{"formula": "MoSi", "sg": "P4/nmm, #129", "xc": "r2SCAN", "ΔH_f [eV atom⁻¹]": -0.37}
{"formula": "BaIrZn2", "sg": "Cmcm, #63", "xc": "r2SCAN", "ΔH_f [eV atom⁻¹]": -0.33}